DFT results

Formula	Space group	System	Method	Remark	Result
adsorbed B₂H₆ on hydroxylated anatase-TiO₂(001), 4.7 terminal OH/nm²	-	undissociated, 0.78 molecules/nm²	rev-vdW-DF2//r2SCAN+rVV10	not checked against measurements; the real surface's reconstruction is left out	E_ad (negative values indicate attraction to the surface) -0.28 eV
amorphous In-Ga-Zn oxide (In:Ga:Zn = 3:1:2)	-	Zn atom (bonded to 4 O; 3.95 Å from the defect) at an O vacancy holding one H (charge +1; as H on metal; the missing O was bonded to 3 In; nearest metals In at 2.0 Å, In at 2.3 Å, In at 2.5 Å, Zn at 3.6 Å and In at 3.7 Å)	DFT (r2SCAN)	not checked against measurements; a learned potential made the glass; without the cell's charged background, about 0.2 eV higher per unit of positive charge; with the core hole its sign may differ	Zn 1s XPS binding energy shift (initial-state approximation) referenced to the mean of all Zn sites in the defect-free film 0.65 eV; initial-state Zn 1s core-level binding energy shift relative to the same atom in the defect-free structure 0.28 eV
beryllium (Be)	P6₃/mmc, no. 194	(0001) extrinsic stacking fault	DFT (r2SCAN)	not checked against measurements	fault energy per unit area 835 mJ/m²; unrelaxed fault energy 883 mJ/m²
SiBr₃Cl(a) → SiBr₂Cl(a) + Br(a) on the Si-terminated (10-12) face of NbSi₂	-	-	harmonic transition-state theory on rev-vdW-DF2	this method missed its lab check on barriers	base-10 logarithm of the forward reaction rate constant in s⁻¹ at 200 °C 9.8; base-10 logarithm of the forward reaction rate constant in s⁻¹ at 300 °C 10.3; base-10 logarithm of the forward reaction rate constant in s⁻¹ at 400 °C 10.7; log10 of the reverse rate constant in s⁻¹ at 300 °C, per site at unit coverages -3.1; log10 of the reactive uptake coefficient per gas-surface collision at T = 300 °C -2.7
Y–Sc co-doped polar o-phase Hf₀.₅Zr₀.₅O₂ (Pca2_1) with Y on 3.12% and Sc on 3.12% of cation sites, compensated by vacancies on 1.56% of O sites	-	stress-free, one SQS (Hf₁₅Zr₁₅YScO₆₃), homogeneous switching, polar layers become spacers and spacers become polar	r2SCAN+rVV10	not checked against measurements	energy of the polarization-reversed state with respect to the starting state, for a fixed dopant arrangement 17.5 meV per formula unit; half of the polarisation reversal 2P_s along the c-axis 50.0 μC/cm²
bond scission in CH₂CCHCCH* to give CH₂CCHC* and CH* on NiSi(010) with a mixed Ni–Si termination (axis convention b < a < c)	-	-	r2SCAN+rVV10//rev-vdW-DF2	the same calculation in rev-vdW-DF2 missed its lab check	activation energy from the adsorbed reactant 1.68 eV; energy of the activated complex relative to the reactant in the gas phase -3.37 eV
the reaction SiFI3* → SiI3* + F* on Si-terminated tetragonal MoSi2(112)	-	-	RPBE//rev-vdW-DF2	not checked against measurements; an adsorbate has partly split	reaction energy at infinite separation of the adsorbed species -0.49 eV
clean (10-10) face of AlN	-	reaction AlCl3(g) → AlCl2* + Cl* (dissociative adsorption; AlCl2 goes to the N atom and Cl to the Al atom) at two bonded surface atoms (bare Al and bare N), lateral cell area of 1.23 nm²	r2SCAN+rVV10	-	transition-state interatomic distance of the Al–N bond made in the reaction 1.92 Å; transition-state interatomic distance of the Cl–Al bond made in the reaction 2.15 Å; TS bond length of the Al–Cl bond that is cleaved 3.06 Å; lower bound on the imaginary frequency of the transition state 40 cm^-1
AsCd₄Cu₇	Pnnm, no. 58	DFT-r2SCAN optimised structure, c_0 < a_0 < b_0	r2SCAN + spin-orbit coupling + Boltzmann transport with a constant mean free path	the same calculation in r2SCAN missed its lab check	Hall carrier density at 295 K from the absolute value of the average Hall coefficient 13.0 ×10²² cm⁻³; 295 K Hall mobility per nm of MFP 0.277 cm2/V·s
monoclinic HfO2	P21/c	N on O's site, on the O site with 3 Hf neighbours at a mean 2.08 Å, net spin 1 μB at charge +4 and 0 μB at charge +3, in a metastable form at charge +3	HISS	it has rearranged away from the named sites; one charge is never the lowest (negative U); the host also self-traps holes; such values missed their lab check	vertical PL energy, valence band hole captured by the defect at q = +3 0.29 eV; optical ionization energy (vertical) for hole detrapping from charge +4 4.12 eV
clean (-111) face of ZrO₂ in the monoclinic phase	-	surface O atom (bonded to 3 Zr, and to Hf of the adsorbate; 0.4 Å below the adsorbate-free surface's top heavy atom) beside intact adsorbed Hf(NMe2)4, surface coverage 0.75 nm⁻²	r2SCAN+rVV10	-	smallest bond length d(O–Zr) 2.18 Å; max. O-Zr bond distance 2.39 Å; O–Hf bond length to the adsorbate 2.33 Å
bare GaN(10-10)	-	C atom (in CH3; bonded to 3 H, and to Ga of the surface) of reacted SiMe3Cl (split into C2H6ClSi (on Ga and N) and CH3 (on Ga)), coverage 1.01 per nm²	HSE06 ΔSCF on r2SCAN+rVV10 geometries	its lab check passed, but had no case like this; other products may be lower	C 1s XPS binding energy referred to the vacuum level of the surface before adsorption and calibrated to a single measured peak 288.43 eV
Sn_Si in CoSi₂(111) (Si-terminated, top-plane site)	-	-	RPBE on rescaled rev-vdW-DF2 geometries	the same calculation in rev-vdW-DF2 missed its lab check on pure metals; the thin clean slab is slightly more stable with its upper planes slid	substitutional defect formation energy with chemical potentials from solid α-Sn and solid Si 0.01 eV; segregation energy E_seg with respect to the same type of site at a depth of 6.1 Å (negative if this site is favoured) -1.79 eV
two-atom system of uncharged Ti and I in free space	-	lowest-lying state found, measured from the free-atom dissociation limit	scalar-relativistic CCSD(T)	not checked against measurements	pair interaction energy at an interatomic distance of 1.5 Å 25.26 eV; pair interaction energy at an interatomic distance of 1.6 Å 16.20 eV; pair interaction energy at an interatomic distance of 2.2 Å -1.619 eV; pair interaction energy at an interatomic distance of 2.4 Å -2.642 eV
alpha-quartz SiO2	P3221	vanadium (V, which isn't a vacancy) on Si's site, charge 0, spin 1/2, about C2 symmetry, nucleus: O with 2 Si at 1.61 to 1.62 Å, 3.55 Å from the atom with the most spin, mean of 2 alike	r2SCAN on HSE06 geometries	in a test radical the isotropic part was over 25% off the all-electron value	isotropic part of the ¹⁷O hyperfine tensor -1.08 MHz; ¹⁷O dipolar hyperfine coupling T (A∥ = a_iso + 2T) -0.27 MHz
bixbyite indium oxide	Ia-3, no. 206	interstitial Cu diffusion, path: the lowest for long-range travel, charge +1	hybrid DFT (HSE06)	not checked against measurements	lowest eigenvalue of the saddle-point elastic dipole tensor relative to the orientation-averaged ground state (positive for lattice expansion) -3.3 eV; intermediate principal component of the activation elastic dipole, saddle point minus orientation-averaged ground state (positive if it expands the crystal) 0.1 eV; largest principal value of the saddle-point elastic dipole tensor relative to the orientationally averaged ground-state dipole tensor (positive for lattice expansion) 1.0 eV
silicon carbide (SiC)	P6₃mc, no. 186	1/3[2-1-10](0001) slip, 4H, shuffle-set plane, n-type with a carrier concentration of 2×10²⁰ cm⁻³	PBEsol on r2SCAN geometries	not checked against measurements	γ_usf, relaxed parallel as well as perpendicular to the slip plane 3528 mJ/m²
zinc oxide (ZnO)	P6₃mc, no. 186	threading edge dislocation (TED), Burgers vector 1/3⟨11-20⟩, line along [0001], glide plane (1-100), core structure: 8 ring, dipole array with cores 18 Å apart	HSE06 on r2SCAN geometries	not checked against measurements	dislocation energy per unit length, including core and elastic contributions 1.220 eV/Å
electron-impact fragmentation of CH₂FCF₃ gas into the cation CF₃CHF⁺ and the atomic anion H⁻	-	parent molecule: 1,1,1,2-tetrafluoroethane	ωB97M-V//ωB97X-D3(BJ)	not checked against measurements	thermochemical threshold E_th(0 K) 13.08 eV
dimerized Si(100)-(2×1) with one terminal Si-H bond per dimer atom	-	etch step (*Si)2(*SiH)SiBr + H2O(g) → (*Si)2SiBr(OH) + *SiH2 (H2O breaking the Si-Si dimer bond), 1.18 nm² slab model	r2SCAN+rVV10	this method missed its lab check on barriers	barrier height ΔE‡ above the adsorbed pre-reaction complex 1.50 eV; ΔE_TS vs. isolated reactants 1.20 eV; E_a (reverse) 2.01 eV; overall E_a (max. rise from any state to a later state) 1.50 eV
gas-phase dissociative electron attachment e⁻ + SiPh(OMe) → SiPh + OCH3⁻	-	-	PBE0-D3(BJ)//ωB97X-D3(BJ)	not checked against measurements	thermochemical threshold E_th(0 K) 3.05 eV
gas-phase dissociative electron attachment e⁻ + EtCpH → C7H9⁻ (SMILES C[CH]C1=CC=CC1) + H	-	parent molecule: 1-ethylcyclopentadiene	r2SCAN-D4//ωB97X-D3(BJ)	not checked against measurements	thermochemical threshold E_th(0 K) 2.65 eV
gaseous InCl2I	-	name: dichloroiodoindium	ωB97M-V//ωB97X-D3(BJ)	-	I 5p character of the vertically ionized orbital 94 %; r_rms of the orbital vacated on vertical ionisation 1.6 Å
low-density non-crystalline InGaZnO₄ (mass density 5.24 g/cm³)	-	Ga atom (neighbours O at 1.81, 1.84, 1.87 and 1.90 Å; nearest metal Zn at 2.80 Å), defect-free quenched configuration #1	HSE06 ΔSCF on r2SCAN geometries	not checked against measurements; a learned potential made the glass	gallium 2p core-level binding energy minus its mean value in the film without defects 0.45 eV
insertion channel of the gas-phase SiH₂ + SiBr₄ reaction leading to SiH₂BrSiBr₃	-	-	transition-state theory with Eckart tunneling on PBE0-D3(BJ)//ωB97X-D3(BJ)	the same calculation in ωB97M-V missed its lab check on rates; overstated, as the saddle lies below the reactants; may be far slower at low pressure	log₁₀ of the second-order rate constant (cm³ molecule⁻¹ s⁻¹) in the infinite-pressure limit at 100 °C -9.5; log₁₀ of the second-order rate constant (cm³ molecule⁻¹ s⁻¹) in the infinite-pressure limit at 200 °C -10.0; log₁₀ of the second-order rate constant (cm³ molecule⁻¹ s⁻¹) in the infinite-pressure limit at 300 °C -10.5; log₁₀ of the second-order rate constant (cm³ molecule⁻¹ s⁻¹) in the infinite-pressure limit at 400 °C -10.9
Cl substituting for Ni at the Σ5 (210)[001] symmetric tilt grain boundary in CsCl-type NiAl	-	one solute atom per 0.73 nm²	DFT (PBEsol)	not checked against measurements; a lower, rearranged form isn't counted	change in ideal work of separation per segregant atom, Rice-Wang thermodynamic model, segregant remaining at its as-fractured site (negative if embrittling) -3.51 eV
the gas-phase dissociative ionization e⁻ + Te2 → Te⁺ + Te + 2 e⁻	-	parent molecule: ditellurium	CCSD(T)//ωB97X-D3(BJ)	not checked against measurements	thermochemical threshold E_th(0 K) 11.10 eV
amorphous Al₂O₃ film surface with an areal OH density of 7.2/nm²	-	reaction GaMe3 → GaMe2* + Me* (GaMe3 = trimethylgallium), slab cell with a surface area of 1.11 nm²	r2SCAN+rVV10	one patch of a glass that a learned potential made; other bonds change too; the slab has a lower form	d_TS(Ga–O) of the bond formed in the reaction 2.36 Å; d_TS(C–Al) of the bond formed in the reaction 2.11 Å; d_TS(Ga–C) of the bond cleaved in the reaction 2.69 Å; lower bound on the imaginary frequency of the transition state 125 cm^-1
zinc selenide (ZnSe)	-	H in an interstitial position, charge state +1, C_3v symmetry	DFT (r2SCAN)	-	H–Se bond length at the defect (64-site supercell, single k-point) 1.473 Å; net integrated spin magnetization 0 μB
gaseous IrO	-	name: iridium monoxide	CCSD(T)//ωB97X-D3(BJ)	not checked against measurements; includes a large, rough spin-orbit shift	anion VDE 2.19 eV
Rh_1 on clean ZrN(100)	-	-	RPBE	the same calculation in r2SCAN+rVV10 missed its lab check on barriers; the program warned about an electronic state	surface migration energy by the hopping mechanism, easiest direction 0.766 eV
the gas-phase dissociative ionization e⁻ + norbornadiene → C7H7 (SMILES C1=CC2C=C[C]1C2) + H⁺ + 2 e⁻	-	parent molecule: bicyclo[2.2.1]hepta-2,5-diene	CCSD(T)//ωB97X-D3(BJ)	-	thermochemical threshold E_th(0 K) 18.25 eV